indium and tantalum co-doped ZrO$_2$, monoclinic P21/c polymorph, 12.5% and 12.5% of cation sites respectively, 0 GPa, Zr$_{24}$In$_4$Ta$_4$O$_{64}$ quasirandom supercell, single configuration / HSE06 / mean static dielectric constant at fixed strain: 19.9 / lowest eigenvalue of the clamped static dielectric tensor: 16.3 / middle principal static relative permittivity at fixed strain: 20.8 / largest principal static dielectric constant at fixed strain: 22.6
baddeleyite-type HfO$_2$ (P21/c) containing compensating V_O on 3.12% of the O sublattice and 12.5% Al (cation basis) that fills in turn neighboring cation planes whose normal is the polar phase's b axis, supercell of Hf$_{28}$Al$_4$O$_{62}$, σ$_{ij}$ = 0 for all components / PBEsol (remark: not checked against measurements) / calculated VBM–CBM gap (counting any defect levels): 4.01 eV
bare monoclinic HfO2(-111), Cl atom (bonded to 2 Hf of the surface) of the adsorbed product of the step MoO2Cl2 → MoO2Cl* + Cl*, coverage 0.76 per nm² / r2SCAN ΔSCF on r2SCAN+rVV10 geometries (remark: its lab check passed, but had no case like this; the product may have lower forms) / BE(Cl 2p3/2) relative to E$_{vac}$ of the surface prior to adsorption (single-line experimental calibration): 203.46 eV
Ca2Pt2Ge (space group C2/c), r2SCAN structure, axes b < c < a / r2SCAN / resistivity × mean free path (constant MFP, based on direction-averaged conductivity): 19.5 ×10⁻¹⁶ Ω m²
amorphous In-Ga-Zn-O (In:Ga:Zn = 1:3:6), O atom (neighbours Ga at 1.90 Å (which has 3 O), Zn at 1.97 Å (4 O), Zn at 2.09 Å (5 O), Zn at 2.20 Å (4 O); 2.43 Å from the defect) at an O vacancy holding one H (charge 0; as H on metal; the missing O was bonded to 1 Ga and 2 Zn; nearest metals Ga at 1.7 Å, Zn at 1.8 Å, Zn at 2.2 Å, Zn at 2.6 Å and Ga at 3.2 Å) / LAK on r2SCAN geometries (remark: not checked against measurements; a learned potential made the glass; this form is never the stable one in HSE06) / ¹⁷O a$_{iso}$: -7.8 MHz / ¹⁷O HFC tensor principal value of least magnitude: -0.8 MHz / oxygen-17 principal hyperfine parameter A of intermediate magnitude: -1.6 MHz / largest-magnitude principal value of the ¹⁷O hyperfine tensor: -20.9 MHz
N$_2$ adsorbed on the (110) facet of Al$_3$Ti with Al as the terminating layer / detailed balance with unit sticking on r2SCAN+rVV10//rev-vdW-DF2 (remark: the same calculation in rev-vdW-DF2 missed its lab check on binding energies) / log10 k$_{des}$ (s⁻¹) at 200 °C: 9.8 / log10 k$_{des}$ (s⁻¹) at 300 °C: 11.0 / log10 k$_{des}$ (s⁻¹) at 400 °C: 11.8
single Mn atom on free-standing graphene with a three-atom vacancy, adsorption geometry, 69-atom sheet under periodic boundary conditions / r2SCAN+rVV10 / φ on the metal-atom side: 4.39 eV
zinc-blende cadmium telluride (space group F$\bar{4}$3m, no. 216), Sn$_\text{Te}$ defect / r2SCAN+rVV10 / QTAIM charge of the Sn atom with the defect in the +2 charge state: 0.47 e / QTAIM charge of the Sn atom with the defect in the -2 charge state: -0.22 e